{"compound": "RuNi3Si8", "space_group": "Cmmm", "system": "neutral Ni interstitial, 24-atom cell, from the pure elements", "method": "DFT (PBE)", "energy of formation [eV]": 0.09}
{"compound": "ordered In0.5Ga0.5S0.5Se0.5", "space_group": "P63mc, No. 186", "system": "two-dimensional crystal, layer count 4", "method": "r2SCAN+D3(BJ)", "computed VBM–CBM gap [eV]": 1.24}
{"compound": "Si6GeC5", "space_group": "P31m, No. 157", "system": "Bi_Si (site 2 of 3), x_Bi = 16.7%", "method": "optB88-vdW", "computed widest DOS gap near the Fermi level EF [eV]": 0.492, "computed energy gap between occupied and unoccupied states [eV]": 0.000}
{"compound": "NbSSe", "space_group": "P-3m1, No. 164", "system": "Cl_Se, on 1 of 8 sublattice sites", "method": "DFT (PBE)", "remark": "doubtful: it includes the strain energy of another functional's geometry", "energy of substitution [eV]": -0.98}
{"compound": "Hf2ZrSe6", "space_group": "C2/m, No. 12", "system": "two-dimensional crystal, 1 ML", "method": "HSE06@PBE", "electron affinity [eV]": 4.66}
{"compound": "Mg3RuC4", "space_group": "Immm", "system": "(100) surface, 3.4 Å film", "method": "r2SCAN+D3(BJ)", "remark": "doubtful", "density of states within about 0.2 eV of the Fermi energy [states/eV per atom]": 0.324}
{"compound": "NiGa2S4", "space_group": "P-3m1", "system": "sheet, 2 layers", "method": "r2SCAN+D3(BJ)", "remark": "not the ground state", "mean nearest-neighbour distance [angstrom]": 2.258, "distance between the outermost atomic planes [angstrom]": 20.81, "average spacing between adjacent layers [angstrom]": 11.99}
{"compound": "Ga3Ge2", "space_group": "R-3m", "system": "(10-11) surface, 5.3 Å film", "method": "r2SCAN meta-GGA", "work function [eV]": 4.13}
{"compound": "ordered Hf2.5Zr0.5N4", "space_group": "R-3m, No. 166", "method": "DFT (PBEsol)", "E_form [eV atom⁻¹]": -1.77}
{"compound": "(11-20)-oriented TiNbN2 surface", "space_group": "P-6m2, No. 187", "system": "4.4 Å thick", "method": "PW91", "remark": "doubtful: it includes the strain energy of another functional's geometry", "surface energy per unit area [J/m^2]": 2.70}
{"compound": "ordered HfTa0.5Nb0.5N2", "space_group": "P3m1, No. 156", "system": "W_Ta, on 1 of 4 sublattice sites", "method": "DFT (PBE)", "energy of substitution [eV]": 2.01}
{"compound": "Ru3Co", "space_group": "Imm2", "method": "DFT (PBE)", "net magnetic moment μ [μB/atom]": 0.15}
{"compound": "HfZrC", "space_group": "Pmn21", "system": "(100) surface, 6.6 Å film", "method": "r2SCAN meta-GGA", "remark": "doubtful: it includes the strain energy of another functional's geometry", "surface energy per unit area [J/m^2]": 2.61}
{"compound": "(110)-oriented bcc Fe surface", "system": "11.8 Å thick", "experiment": "work function 5.05 eV (bcc, single crystal, (110) face)", "method": "r2SCAN meta-GGA", "work function [eV]": 5.02}
{"compound": "(001)-oriented TiO2 surface", "space_group": "Pnma, No. 62", "system": "18.0 Å thick", "experiment": "TiO2 (rutile, P42/mnm): mean surface energy 2.2 J/m² (calorimetry)", "method": "DFT (PBE)", "remark": "doubtful: it includes the strain energy of another functional's geometry", "surface energy per unit area [J/m^2]": 0.64}
{"compound": "(001)-oriented Pt3Pd2 surface", "space_group": "C2/m, No. 12", "system": "8.7 Å thick", "method": "MACE-MPA-0 (machine-learned potential)", "surface energy per unit area [J/m^2]": 1.91}